DFT results

compound, space group, system, theory, remark, result
CrPS3Te, -, "Co substituting for Cr in a sheet, 1 in 6", HSE06, -, electron affinity 4.64 eV
In3GaTeSe3, "Pm, monoclinic", "freestanding sheet, 2 layers", r2SCAN+rVV10, -, computed band gap 1.47 eV
MnFe2Ge3, Cmmm, "Al substituting for Ge (site 2 of 2), 1 in 18", r2SCAN+rVV10, doubtful: it includes the strain energy of another functional's geometry, substitution energy -0.49 eV
SbGaSe2Te, -, "As_Se center (2-fold site) in a sheet, 1 in 8", PBEsol, -, computed gap between filled and empty levels 0.000 eV
cobalt palladium nitride (Co3PdN), "Pm-3m, cubic", "Cu_Pd center, 1 in 8", PBEsol, -, density of states within about 0.4 eV of the Fermi level 1.080 states/eV per atom; spin polarisation near the Fermi level -56.06 %; net spin moment of the cell 37.98 μB; largest spin moment on one atom 1.476 μB
iron copper oxide (FeCuO), "P4/nmm, tetragonal", -, PBEsol, not the ground state, density of states within about 0.2 eV of the Fermi level 0.654 states/eV per atom; spin polarisation near the Fermi level -34.68 %; largest spin moment on one atom 2.810 μB
InGeTe3, -, "P_Te center in a sheet, 16.7% P", r2SCAN, -, lattice constant a 6.970 Å; height between the outermost atoms 3.914 Å; mean distance from the doped site to its nearest neighbour 2.279 Å; change in area per atom -5.374 %
NbP2 (niobium diphosphide), "C2/m, monoclinic", "(110) slab, 9.0 Å film", vdW-DF3-opt2, doubtful: it includes the strain energy of another functional's geometry, surface energy 1.85 J/m2
laitakarite (Bi4Se3), "R-3m, rhombohedral", "Cd_Bi center (3-fold site), 1 in 16", rVV10, -, substitution energy 0.80 eV
Cd2SeTe, Pmn21, "(110) surface, 8.0 Å film", TPSS, -, electron affinity 4.27 eV
CuHgSI(010) surface, "Pna2_1, orthorhombic", 12.5 Å film, PBEsol, -, computed smallest direct gap 0.824 eV
titanium silicide (Ti2Si), "I4/mcm, tetragonal", -, vdW-DF-cx, -, density of states within about 0.4 eV of the Fermi level 0.667 states/eV per atom